Relaxed structures from a DFT study of Sn on Ga's site at the As core of the 30° Shockley partial in GaAs (F-43m)

They can include metastable forms and reference structures, such as a clean host or a free molecule. Learned potentials proposed many of the starting structures, and made any amorphous part.

The defect in the dipole's cell (As288Ga287Sn, charge +1), relaxed in r2SCAN:
576
Lattice="21.4436 -19.6645 0.9696 20.3312 19.6645 -0.8532 0 0 16.0337" pbc="T T T"
As 12.495 9.405 -0.358
Ga 28.728 10.224 -0.288
As 17.198 6.132 -0.187
As 24.155 6.123 -0.155
Ga 19.517 6.94 -0.154
Ga 26.461 6.937 -0.207
As 19.489 9.395 -0.167
As 26.429 9.388 -0.212
Ga 14.828 10.212 -0.234
Ga 21.805 10.205 -0.161
As 14.851 12.674 -0.206
Ga 24.117 13.474 -0.151
Ga 17.266 3.679 -0.123
Ga 24.223 3.67 -0.1
As 21.805 12.661 -0.123
Ga 17.181 13.484 -0.135
As 24.137 15.929 -0.068
As 17.241 15.942 -0.045
Ga 19.567 16.774 -0.021
As 12.989 -0.463 0.083
Ga 26.862 -2.86 0.237
Ga 12.998 -2.928 0.253
As 29.296 -6.936 0.406
Ga 10.742 -6.33 0.435
As 10.77 -3.925 0.42
As 31.642 -3.586 0.397
Ga 31.624 -6.069 0.497
As 8.396 -7.007 0.595
Ga 6.109 -2.922 0.729
Ga 33.996 -2.809 0.862
As 6.162 -0.455 0.948
Ga 3.919 0.434 1.006
As 41.187 -0.425 1.108
Ga 38.908 0.416 1.171
As 4.221 2.879 1.231
As 34.161 -0.368 1.29
Ga 6.583 3.671 1.297
As 6.648 6.133 1.401
Ga 34.49 3.748 1.509
As 34.53 6.189 1.54
Ga 8.994 6.929 1.567
Ga 11.331 10.254 1.619
As 9.722 -0.717 1.715
As 11.439 2.808 1.694
As 32.192 2.992 1.68
As 13.695 6.131 1.722
Ga 29.911 6.994 1.672
As 29.898 9.43 1.69
Ga 13.759 3.672 1.798
As 27.624 6.133 1.79
Ga 16.021 6.944 1.804
Ga 22.996 6.937 1.85
As 16.001 9.402 1.783
As 22.965 9.391 1.839
Ga 18.325 10.211 1.835
Ga 25.275 10.203 1.801
As 25.268 12.654 1.835
As 18.444 2.859 1.903
As 25.384 2.855 1.911
Ga 20.752 3.672 1.916
Ga 27.682 3.677 1.852
As 20.685 6.126 1.858
As 18.335 12.669 1.872
Ga 20.653 13.483 1.889
As 23.221 -0.42 2.047
As 30.042 -0.41 1.955
Ga 11.858 0.401 2.046
Ga 18.609 0.408 2.043
Ga 25.521 0.401 2.01
As 20.694 15.941 1.977
Ga 23.007 16.769 1.956
As 16.328 -0.42 2.063
As 18.725 -16.786 2.217
Ga 21.038 -15.953 2.186
As 21.047 -3.685 2.184
Ga 16.428 -2.874 2.188
Ga 23.359 -2.873 2.19
As 21.109 -13.499 2.262
Ga 16.502 -12.668 2.315
Ga 23.43 -12.681 2.275
As 16.507 -10.219 2.333
As 23.454 -10.225 2.298
Ga 18.816 -9.405 2.291
As 18.794 -6.952 2.267
As 25.771 -6.96 2.313
Ga 14.174 -6.172 2.324
Ga 21.106 -6.139 2.256
As 14.143 -3.72 2.261
As 28.052 -3.68 2.286
Ga 30.372 -2.823 2.323
Ga 11.893 -9.473 2.442
Ga 25.782 -9.419 2.35
As 11.89 -7.045 2.443
Ga 28.096 -6.137 2.383
Ga 9.598 -3.101 2.388
Ga 32.167 0.653 2.386
As 30.452 -10.258 2.491
As 32.792 -6.934 2.537
Ga 7.244 -6.196 2.623
As 7.255 -3.747 2.693
Ga 35.132 -6.152 2.757
As 35.186 -3.692 2.847
Ga 37.538 -2.892 2.937
As 2.776 -0.427 2.976
Ga 0.507 0.425 3.038
Sn 7.65 0.292 3.091
As 37.779 -0.437 3.16
Ga 35.497 0.367 3.263
As 7.837 2.919 3.339
As 35.615 2.855 3.468
As 10.18 6.091 3.602
Ga 33.383 6.993 3.566
Ga 10.247 3.614 3.656
Ga 31.087 3.848 3.694
As 31.054 6.262 3.682
Ga 12.508 6.944 3.702
As 12.5 9.415 3.65
Ga 28.74 10.224 3.714
As 14.949 2.857 3.841
As 28.844 2.861 3.845
As 17.198 6.131 3.823
Ga 26.467 6.948 3.8
As 19.489 9.394 3.841
As 26.435 9.398 3.795
Ga 14.83 10.223 3.776
Ga 21.805 10.205 3.847
As 14.846 12.687 3.806
As 21.919 2.854 3.933
Ga 17.264 3.677 3.888
Ga 24.221 3.67 3.909
As 24.161 6.125 3.853
Ga 19.516 6.939 3.855
As 21.806 12.66 3.883
Ga 17.176 13.488 3.88
Ga 24.118 13.472 3.855
As 24.14 15.924 3.93
Ga 15.148 0.408 4.037
Ga 22.059 0.401 4.042
Ga 28.914 0.379 3.981
As 17.229 15.946 3.978
Ga 19.555 16.776 3.997
As 12.875 -0.44 4.109
As 19.764 -0.415 4.061
As 26.629 -0.423 4.057
As 22.18 -16.781 4.186
Ga 17.575 -15.961 4.236
Ga 24.514 -15.946 4.206
As 17.58 -3.687 4.204
As 24.534 -3.692 4.22
Ga 12.97 -2.899 4.246
Ga 19.88 -2.868 4.178
As 17.643 -13.503 4.306
As 24.588 -13.494 4.284
Ga 19.954 -12.681 4.273
As 19.97 -10.225 4.295
Ga 15.352 -9.409 4.347
Ga 22.288 -9.411 4.297
As 15.331 -6.961 4.329
As 22.271 -6.955 4.272
Ga 17.634 -6.14 4.271
Ga 24.592 -6.147 4.3
Ga 26.852 -2.868 4.255
Ga 26.929 -12.704 4.367
As 13.052 -10.237 4.439
As 26.959 -10.237 4.368
As 29.3 -6.936 4.413
Ga 10.719 -6.219 4.437
As 10.707 -3.784 4.424
As 31.658 -3.585 4.402
Ga 29.29 -9.411 4.47
Ga 31.629 -6.07 4.504
As 8.402 -6.998 4.6
Ga 6.113 -2.923 4.746
Ga 34.035 -2.848 4.858
Ga 32.249 0.649 4.87
Ga 3.917 0.433 4.979
As 6.149 -0.477 5.096
As 41.141 -0.422 5.148
Ga 38.854 0.415 5.219
As 4.236 2.875 5.228
As 34.372 -0.435 5.289
Ga 6.612 3.642 5.372
As 6.656 6.116 5.408
Ga 34.51 3.754 5.488
As 34.539 6.193 5.549
As 32.229 2.974 5.644
Ga 8.999 6.924 5.578
Ga 11.33 10.254 5.629
As 9.406 -0.545 5.692
As 11.434 2.802 5.723
As 13.693 6.13 5.733
Ga 29.908 7.011 5.712
As 29.895 9.447 5.713
Ga 13.745 3.669 5.813
Ga 27.674 3.686 5.831
As 27.621 6.142 5.799
Ga 16.018 6.944 5.812
As 16.002 9.402 5.79
As 22.965 9.392 5.847
Ga 18.326 10.209 5.843
Ga 25.275 10.207 5.81
As 25.269 12.657 5.842
As 18.44 2.86 5.914
As 25.379 2.857 5.92
Ga 20.75 3.671 5.926
As 20.684 6.126 5.866
Ga 22.996 6.938 5.856
As 18.34 12.667 5.878
Ga 20.659 13.484 5.896
As 30.24 -0.354 5.951
Ga 18.587 0.408 6.045
Ga 25.484 0.402 6.047
As 20.707 15.942 5.981
Ga 23.021 16.776 5.961
As 16.295 -0.414 6.062
As 23.195 -0.422 6.073
Ga 11.617 0.351 6.063
As 18.714 -16.787 6.23
Ga 21.03 -15.954 6.199
As 21.042 -3.685 6.199
Ga 16.405 -2.868 6.195
Ga 23.353 -2.874 6.203
As 21.107 -13.499 6.272
Ga 16.508 -12.663 6.322
Ga 23.429 -12.678 6.288
As 16.508 -10.214 6.346
As 23.457 -10.221 6.306
Ga 18.817 -9.402 6.303
As 25.781 -6.952 6.319
As 18.791 -6.95 6.282
Ga 14.16 -6.146 6.331
Ga 21.103 -6.139 6.268
As 14.113 -3.694 6.266
As 28.077 -3.661 6.29
Ga 30.402 -2.787 6.322
Ga 11.881 -9.432 6.448
Ga 25.786 -9.413 6.356
As 11.867 -6.992 6.439
Ga 28.109 -6.124 6.389
Ga 9.522 -2.878 6.401
As 30.454 -10.262 6.498
As 32.789 -6.934 6.549
Ga 7.244 -6.189 6.627
As 7.251 -3.753 6.705
Ga 35.128 -6.15 6.778
As 35.172 -3.69 6.883
Ga 37.52 -2.88 6.96
As 2.806 -0.422 6.976
Ga 0.535 0.424 7.039
Ga 7.63 0.335 7.103
As 37.698 -0.419 7.217
Ga 35.402 0.442 7.349
As 7.814 2.806 7.371
As 35.599 2.899 7.487
As 10.173 6.082 7.614
Ga 33.376 6.996 7.57
Ga 10.182 3.599 7.652
Ga 31.089 3.731 7.68
As 31.074 6.183 7.68
Ga 12.498 6.938 7.71
As 12.499 9.412 7.659
Ga 28.732 10.247 7.725
As 28.817 2.885 7.842
As 17.195 6.132 7.832
Ga 26.462 6.946 7.81
As 26.434 9.4 7.804
Ga 14.831 10.216 7.784
As 14.854 12.678 7.813
Ga 29 0.44 7.915
As 14.939 2.857 7.851
As 21.916 2.853 7.944
Ga 17.253 3.676 7.897
Ga 24.221 3.673 7.919
As 24.156 6.127 7.863
Ga 19.514 6.94 7.863
As 19.49 9.396 7.851
Ga 21.807 10.209 7.855
As 21.811 12.666 7.892
Ga 17.184 13.486 7.884
Ga 24.123 13.487 7.861
As 24.157 15.942 7.941
As 26.701 -0.41 8.032
Ga 15.096 0.404 8.033
As 17.246 15.944 7.975
Ga 19.574 16.775 8.003
As 12.813 -0.422 8.099
As 19.728 -0.415 8.076
Ga 22.029 0.4 8.06
As 22.188 -16.781 8.189
Ga 24.524 -15.954 8.207
As 17.558 -3.681 8.214
As 24.545 -3.686 8.224
Ga 19.864 -2.868 8.187
Ga 17.577 -15.957 8.252
As 17.644 -13.5 8.316
As 24.594 -13.499 8.288
Ga 19.955 -12.681 8.283
As 19.975 -10.224 8.303
Ga 22.292 -9.409 8.306
As 15.313 -6.951 8.337
As 22.277 -6.953 8.278
Ga 17.62 -6.135 8.281
Ga 24.598 -6.143 8.306
Ga 12.929 -2.872 8.255
Ga 26.864 -2.86 8.255
Ga 26.933 -12.699 8.366
As 13.035 -10.22 8.444
As 26.959 -10.234 8.372
Ga 15.342 -9.403 8.355
As 29.298 -6.938 8.422
Ga 10.7 -6.159 8.436
As 10.656 -3.724 8.41
As 31.642 -3.587 8.414
Ga 29.291 -9.412 8.476
Ga 31.625 -6.07 8.515
As 8.397 -6.982 8.608
Ga 6.131 -2.882 8.744
Ga 33.996 -2.811 8.881
As 6.24 -0.426 8.976
Ga 3.978 0.425 8.982
As 41.192 -0.426 9.151
Ga 38.912 0.415 9.202
As 4.238 2.877 9.236
As 34.162 -0.37 9.311
Ga 6.608 3.665 9.335
As 6.651 6.132 9.411
Ga 34.492 3.747 9.526
As 34.533 6.188 9.554
Ga 8.994 6.928 9.581
Ga 11.331 10.254 9.637
As 11.418 2.801 9.719
As 32.193 2.993 9.696
As 13.689 6.129 9.741
Ga 29.913 7.005 9.687
As 29.894 9.445 9.704
As 9.417 -0.539 9.795
Ga 13.726 3.667 9.817
As 27.626 6.14 9.806
Ga 16.014 6.943 9.821
As 16.002 9.402 9.801
Ga 25.273 10.208 9.817
As 25.266 12.66 9.85
As 18.429 2.857 9.923
As 25.386 2.857 9.926
Ga 20.742 3.668 9.934
Ga 27.684 3.683 9.868
As 20.68 6.123 9.876
Ga 22.992 6.937 9.867
As 22.963 9.391 9.856
Ga 18.325 10.212 9.852
As 18.342 12.672 9.89
Ga 20.662 13.489 9.906
As 30.044 -0.41 9.971
Ga 25.524 0.403 10.025
As 20.717 15.947 9.996
Ga 23.036 16.781 9.972
As 16.235 -0.411 10.08
As 23.224 -0.42 10.06
Ga 11.603 0.356 10.099
Ga 18.544 0.404 10.06
As 18.728 -16.787 10.235
Ga 21.042 -15.955 10.204
As 21.046 -3.685 10.198
Ga 16.381 -2.863 10.206
Ga 23.359 -2.873 10.206
As 21.112 -13.501 10.279
Ga 16.504 -12.667 10.331
Ga 23.434 -12.683 10.294
As 16.508 -10.217 10.346
As 23.457 -10.227 10.314
Ga 18.817 -9.404 10.307
As 18.794 -6.951 10.281
As 25.773 -6.959 10.327
Ga 14.144 -6.134 10.342
Ga 21.106 -6.139 10.272
As 14.082 -3.682 10.274
As 28.055 -3.681 10.302
Ga 30.373 -2.823 10.34
Ga 25.783 -9.417 10.362
Ga 28.098 -6.138 10.399
Ga 9.518 -2.849 10.438
Ga 32.167 0.654 10.402
As 30.454 -10.259 10.507
Ga 11.868 -9.398 10.455
As 11.838 -6.946 10.451
As 32.794 -6.934 10.555
Ga 7.238 -6.184 10.633
As 7.255 -3.748 10.703
Ga 35.133 -6.152 10.775
As 35.188 -3.692 10.865
Ga 37.541 -2.893 10.957
As 2.857 -0.417 10.994
Ga 7.567 0.387 11
Ga 0.566 0.42 11.062
As 37.779 -0.439 11.185
Ga 35.497 0.365 11.282
As 7.783 2.835 11.355
As 35.618 2.853 11.483
Ga 10.157 3.593 11.636
As 10.167 6.079 11.622
Ga 33.38 7.002 11.567
Ga 31.088 3.851 11.708
As 31.054 6.265 11.695
Ga 12.493 6.932 11.718
As 12.497 9.408 11.669
Ga 28.74 10.227 11.732
As 17.19 6.125 11.84
Ga 26.467 6.95 11.815
As 26.434 9.401 11.811
Ga 14.827 10.219 11.793
As 14.848 12.684 11.823
As 14.926 2.85 11.857
As 21.918 2.853 11.947
As 28.845 2.862 11.859
Ga 17.247 3.668 11.908
Ga 24.221 3.67 11.924
As 24.161 6.125 11.868
Ga 19.51 6.936 11.872
As 19.489 9.394 11.858
Ga 21.806 10.209 11.864
As 21.815 12.667 11.9
Ga 17.179 13.488 11.896
Ga 24.129 13.487 11.871
Ga 22.054 0.399 12.047
Ga 28.916 0.38 11.995
As 17.236 15.947 11.994
As 24.172 15.946 11.954
Ga 19.566 16.776 12.012
As 19.755 -0.417 12.055
As 26.632 -0.423 12.071
Ga 15.053 0.4 12.08
As 22.191 -16.782 12.201
Ga 24.526 -15.957 12.211
As 17.569 -3.686 12.205
As 24.536 -3.693 12.234
Ga 19.872 -2.87 12.187
As 12.742 -0.434 12.167
Ga 17.578 -15.962 12.253
As 17.646 -13.504 12.32
As 24.594 -13.5 12.299
Ga 19.956 -12.683 12.288
As 19.973 -10.226 12.309
Ga 22.29 -9.412 12.313
As 15.323 -6.956 12.329
As 22.273 -6.957 12.286
Ga 17.629 -6.139 12.281
Ga 24.594 -6.148 12.315
Ga 12.928 -2.879 12.291
Ga 26.853 -2.868 12.27
Ga 26.93 -12.692 12.369
As 13.046 -10.224 12.426
As 26.958 -10.228 12.381
Ga 15.35 -9.405 12.355
As 29.301 -6.935 12.43
As 31.658 -3.585 12.418
Ga 29.291 -9.409 12.484
Ga 10.677 -6.134 12.476
Ga 31.63 -6.069 12.521
As 10.629 -3.672 12.47
As 8.389 -6.994 12.615
Ga 6.159 -2.905 12.749
Ga 34.034 -2.848 12.874
Ga 32.247 0.65 12.886
As 6.345 -0.442 12.956
Ga 4.054 0.42 13.002
As 41.165 -0.422 13.158
Ga 38.872 0.415 13.232
As 4.245 2.878 13.245
As 34.367 -0.435 13.306
Ga 6.597 3.688 13.328
As 6.649 6.146 13.418
Ga 34.51 3.754 13.498
As 34.538 6.193 13.552
Ga 8.993 6.931 13.587
Ga 11.33 10.255 13.645
As 11.385 2.786 13.732
As 32.228 2.975 13.659
Ga 29.907 7.006 13.727
As 29.893 9.441 13.727
Ga 13.722 3.646 13.828
Ga 27.674 3.683 13.846
As 13.679 6.112 13.751
As 27.62 6.139 13.814
Ga 16.008 6.933 13.829
As 15.997 9.394 13.806
Ga 25.271 10.197 13.827
As 18.441 2.856 13.926
As 25.379 2.855 13.935
Ga 20.751 3.669 13.941
As 20.683 6.123 13.882
Ga 22.995 6.934 13.872
As 22.961 9.388 13.864
Ga 18.323 10.205 13.859
As 25.259 12.647 13.864
As 18.341 12.665 13.895
Ga 20.661 13.484 13.912
As 16.318 -0.423 14.047
As 30.239 -0.354 13.968
Ga 18.603 0.405 14.043
As 20.713 15.943 13.998
Ga 23.03 16.778 13.975
As 23.196 -0.424 14.078
Ga 25.486 0.4 14.058
As 18.72 -16.786 14.246
Ga 21.038 -15.956 14.213
As 21.043 -3.687 14.206
Ga 16.414 -2.876 14.205
Ga 23.354 -2.876 14.215
Ga 11.64 0.374 14.23
As 21.109 -13.5 14.288
Ga 16.508 -12.665 14.333
Ga 23.432 -12.681 14.3
As 23.458 -10.223 14.322
Ga 18.817 -9.404 14.314
As 18.793 -6.952 14.289
As 25.781 -6.951 14.337
Ga 14.166 -6.165 14.342
Ga 21.104 -6.141 14.28
As 14.124 -3.715 14.266
As 28.077 -3.661 14.307
Ga 30.401 -2.787 14.339
As 16.509 -10.216 14.352
Ga 11.884 -9.452 14.443
Ga 25.785 -9.412 14.372
As 11.873 -7.017 14.419
Ga 28.108 -6.124 14.406
As 30.454 -10.257 14.516
As 32.79 -6.933 14.565
Ga 7.234 -6.217 14.646
Ga 9.534 -3.028 14.591
As 7.229 -3.781 14.734
Ga 35.128 -6.15 14.793
As 35.172 -3.69 14.899
Ga 37.519 -2.879 14.972
As 2.856 -0.419 14.976
Ga 0.572 0.422 15.04
Ga 7.354 0.414 15.047
As 9.543 -0.637 15.23
As 37.697 -0.417 15.224
As 7.767 2.84 15.35
Ga 35.401 0.446 15.361
As 35.598 2.904 15.501
As 10.16 6.078 15.631
Ga 33.38 6.981 15.577
Ga 10.161 3.596 15.661
Ga 31.087 3.727 15.696
As 31.073 6.177 15.695
Ga 12.493 6.93 15.727
Ga 28.997 0.438 15.932
As 14.954 2.851 15.861
As 28.815 2.883 15.859
As 26.697 -0.411 16.049
As 21.919 2.851 15.957
As 19.748 -0.418 16.076
Ga 15.233 0.41 16.054
Ga 22.042 0.398 16.068
As 22.191 -16.782 16.207
Ga 24.523 -15.955 16.218
As 17.576 -3.691 16.219
As 24.543 -3.686 16.24
Ga 19.877 -2.87 16.198
Ga 17.577 -15.955 16.265
As 17.642 -13.498 16.33
As 24.593 -13.5 16.306
Ga 19.954 -12.68 16.297
As 19.973 -10.224 16.318
Ga 22.291 -9.409 16.321
As 15.326 -6.969 16.343
As 22.275 -6.953 16.294
Ga 17.63 -6.144 16.292
Ga 24.597 -6.143 16.323
Ga 26.929 -12.695 16.382
As 13.042 -10.242 16.442
As 26.957 -10.23 16.393
Ga 15.347 -9.419 16.366
Ga 29.289 -9.41 16.493
